Simulation summary

Within DFT-PBEsol, ZrIr(001) surface (Cmcm) (d_slab = 6.5 Å) is found to have an E_vac − EF of 4.31 eV.

A (101) film of RhAuIn4 (about 7 Å thick ({111} on the underlying cubic axes), with Ga for the outermost In) was studied in HISS+SOC, where its E_vac − EF equals 4.26 eV.

Ta11W(010) surface (Cmmm) (d_slab = 20.8 Å) was studied in DFT-PBEsol, where its E_vac − EF equals 4.83 eV.

A film, in (010) orientation, of La3Au2As4 (~8 Å thick, indexed on the ordered crystal's axes, outermost As replaced by Bi) was studied in DFT-PBEsol, where its E_vac − EF equals 4.14 eV.

Within DFT-r2SCAN, the (010) surface of BaPt2AsSb (P21/m) (9.3 Å film) (remark: doubtful: the cells may differ in a second way, such as a distortion that only some of them made, so their differences needn't come from the stated change) is found to have an E_vac − EF of 3.73 eV.

Within HSE12, dimagnesium germanide(10-10) surface (P-62m) (d_slab = 18.5 Å) (remark: doubtful) is found to have an E_vac − EF of 3.64 eV.

A film, in (11-20) orientation, of Mg4PtPdGe2 (around 9 angstroms thick, outermost magnesium swapped out for mercury) was studied in DFT-PBEsol, where its E_vac − EF equals 4.59 eV.

Within DFT (LDA), Mn2FeGa(110) surface (Fm-3m) (d_slab = 6.1 Å) is found to have an E_vac − EF of 4.43 eV.

A neutral vacant Mo site (next to 5 Se and 1 Te) in a sheet of ZrMo2Se4Te2 (27-atom host supercell) was studied in DFT-HSE06 (remark: doubtful), where its E_vac − EF equals 5.08 eV.

Within DFT-PBEsol, CdSb2(0001) surface (P-3m1) (d_slab = 5.5 Å) is found to have an E_vac − EF of 4.16 eV.

ScPdIn2(110) surface (C2/m) (d_slab = 9.0 Å) was studied in DFT-HSE06, where its E_vac − EF equals 3.92 eV.

Within DFT-HSE06, Y5Ir4In(110) surface (P4/mmm) (d_slab = 4.7 Å) is found to have an E_vac − EF of 3.21 eV.

Within AM05, the (100) surface of Ti4CrGa3 (I4/mmm) (10.7 Å film) is found to have an E_vac − EF of 4.11 eV.

Within r²SCAN+D3(BJ)-ATM, FrVTe2(100) surface (C2/c) (d_slab = 11.3 Å) is found to have an E_vac − EF of 3.63 eV.

Within r²SCAN+rVV10, B20 nickel monosilicide(001) surface (P2_13) (d_slab = 8.9 Å) is found to have an E_vac − EF of 4.86 eV. Measurements on NiSi (Pnma) find a work function of 4.84 eV.

Cs2Pd3S4(110) surface (Fmmm) (d_slab = 10.8 Å) was studied in DFT-PBEsol (remark: doubtful: a missing or small moment may come from starting with too little spin, or none), where its E_vac − EF equals 4.03 eV.

Hf4ZnInC2(11-20) surface (P-6m2) (d_slab = 8.2 Å) was studied in HSE03, where its E_vac − EF equals 3.23 eV.

Within DFT-PBEsol, Au6AgSn8(10-11) surface (R-3) (d_slab = 13.1 Å) is found to have an E_vac − EF of 4.34 eV.

Within DFT (LDA), a film, in (11-20) orientation, of CuCoS2 (thickness t ≈ 12 Å (ordered-cell indices)) is found to have an E_vac − EF of 5.33 eV.

Ti2Ge(10-10) surface (P-62m) (d_slab = 17.9 Å) was studied in DFT-r2SCAN, where its E_vac − EF equals 3.96 eV.

Within DFT-r2SCAN, the (010) surface of NbPtGe (Pnma) (5.9 Å film) is found to have an E_vac − EF of 4.51 eV.

Within HSE12, a film, in (10-10) orientation, of Mg3Y2Au4 (~8 Å thick, indexed on the ordered crystal's axes, outermost Au replaced by Pd) is found to have an E_vac − EF of 3.14 eV.

Within vdW-DF-cx, RhPt2Zn(11-20) surface (R-3m) (d_slab = 9.6 Å) (remark: doubtful) is found to have an E_vac − EF of 4.51 eV.

A 2D sheet of FeRhSe2 (P-4m2) (layer count 1) was studied in rev-vdW-DF2, where its E_vac − EF equals 4.06 eV.

Within DFT-HSE06, the (100) surface of LaAgCuGe2 (I-4m2) (8.5 Å film) is found to have an E_vac − EF of 3.55 eV.

Within DFT-HSE06, the (110) surface of Ba3O (Cmme) (6.0 Å film) is found to have an E_vac − EF of 2.16 eV.

Within HSE12s, the (100) surface of Ir2CoZn (I-4m2) (9.2 Å film) (remark: doubtful) is found to have an E_vac − EF of 4.70 eV.

Within SCAN+rVV10, Sn2AsTe(11-20) surface (R3m) (d_slab = 4.1 Å) is found to have an E_vac − EF of 4.80 eV.

The (001) surface of Ba4InO (I41/a) (9.0 Å film) was studied in vdW-DF, where its E_vac − EF equals 0.39 eV.

YCuSi(11-20) surface (P-6m2) (d_slab = 8.1 Å) was studied in r²SCAN+SOC, where its E_vac − EF equals 3.85 eV.

ScV2(110) surface (I4/mmm) (d_slab = 9.0 Å) was studied in DFT (LDA), where its E_vac − EF equals 4.20 eV.

Within r²SCAN+SOC, Ti2InN MAX phase(10-10) surface (d_slab = 10.6 Å) is found to have an E_vac − EF of 3.65 eV.